DFT results

Task: estimate the r2SCAN result for MgPd4 [I4/m, No. 87].
Answer: mean Bader basin volume (Mg) 5.4 Å³ and mean Bader basin volume (Pd) 17.6 Å³

Task: estimate the r2SCAN result for Ti8ZnSb2 [C2/m, No. 12].
Answer: mean Bader basin volume (Ti) 14.7 Å³, mean Bader basin volume (Zn) 21.3 Å³ and mean Bader basin volume (Sb) 29.1 Å³

Q: What does r2SCAN give for Pd2Au5Zn5 [C2/m, No. 12]?
A: The mean Bader basin volume (Pd) is 16.6 Å³, the mean Bader basin volume (Au) is 20.1 Å³ and the mean Bader basin volume (Zn) is 11.6 Å³.

Task: estimate the r2SCAN result for Sr2CaAg [Cmcm, No. 63].
Answer: mean Bader basin volume (Sr) 29.9 Å³, mean Bader basin volume (Ca) 40.5 Å³ and mean Bader basin volume (Ag) 59.4 Å³

Q: What does r2SCAN give for BaPa4O10 [I4/mmm]?
A: The mean Bader basin volume (Ba) is 23.2 Å³, the mean Bader basin volume (Pa) is 15.8 Å³ and the mean Bader basin volume (O) is 12.6 Å³.

Q: What does r2SCAN give for YPdTl [P-62m, No. 189]?
A: The mean Bader basin volume (Y) is 16.0 Å³, the mean Bader basin volume (Pd) is 24.1 Å³ and the mean Bader basin volume (Tl) is 26.3 Å³.

Q: What does r2SCAN give for YCoB2 [Pnma, No. 62]?
A: The mean Bader basin volume (Y) is 13.3 Å³, the mean Bader basin volume (Co) is 12.9 Å³ and the mean Bader basin volume (B) is 9.9 Å³.

Task: estimate the r²SCAN+rVV10 result for C14H12CuN4O4 [P21/c, No. 14].
Answer: mean Bader basin volume (Cu) 11.1 Å³, mean Bader basin volume (C) 9.7 Å³, mean Bader basin volume (O) 16.6 Å³, mean Bader basin volume (N) 11.8 Å³ and mean Bader basin volume (H) 5.7 Å³

Task: estimate the r²SCAN+U result for Mg3FeO4 [C2/m, No. 12].
Answer: mean Bader basin volume (Mg) 4.5 Å³, mean Bader basin volume (Fe) 9.1 Å³ and mean Bader basin volume (O) 13.5 Å³

Q: What does r2SCAN give for Zr5SiSb3 [P63/mcm]?
A: The mean Bader basin volume (Zr) is 16.1 Å³, the mean Bader basin volume (Si) is 20.9 Å³ and the mean Bader basin volume (Sb) is 29.1 Å³.

Task: estimate the r2SCAN result for Y4NiRh [C2/c, No. 15].
Answer: mean Bader basin volume (Y) 20.9 Å³, mean Bader basin volume (Ni) 27.8 Å³ and mean Bader basin volume (Rh) 38.3 Å³

Task: estimate the r²SCAN+U result for Ba2CuMgMn2F14 [P-1, No. 2].
Answer: mean Bader basin volume (Ba) 23.2 Å³, mean Bader basin volume (Cu) 9.2 Å³, mean Bader basin volume (Mg) 5.0 Å³, mean Bader basin volume (Mn) 7.4 Å³ and mean Bader basin volume (F) 13.4 Å³

Task: estimate the r2SCAN result for argyrodite Ag8GeS6.
Answer: mean Bader basin volume (Ag) 19.3 Å³, mean Bader basin volume (Ge) 12.4 Å³ and mean Bader basin volume (S) 22.5 Å³

Q: What does r2SCAN give for ordered Hf0.5Zr0.5Pt3 [P4/mmm, No. 123]?
A: The mean Bader basin volume (Hf) is 11.4 Å³, the mean Bader basin volume (Zr) is 11.4 Å³ and the mean Bader basin volume (Pt) is 17.8 Å³.

Task: estimate the r2SCAN result for Sc8Ag2Sn [C2/m, No. 12].
Answer: mean Bader basin volume (Sc) 16.6 Å³, mean Bader basin volume (Ag) 35.1 Å³ and mean Bader basin volume (Sn) 42.6 Å³

Q: What does r²SCAN+rVV10 give for C13H14AgF3N2O5S [P-1, No. 2]?
A: The mean Bader basin volume (Ag) is 21.2 Å³, the mean Bader basin volume (C) is 9.3 Å³, the mean Bader basin volume (O) is 16.2 Å³, the mean Bader basin volume (N) is 12.1 Å³, the mean Bader basin volume (H) is 6.3 Å³ and the mean Bader basin volume (S) is 4.8 Å³.